Calculated properties

* CH3C(O)O on Mo(110): rev-vdW-DF2 shortest bond from adsorbate C to surface Mo 2.27 Å, shortest bond from adsorbate O to surface Mo 2.14 Å, C-H bond length within the adsorbate 1.10 Å, C-C bond length within the adsorbate 1.50 Å, longest C-O bond length within the adsorbate 1.38 Å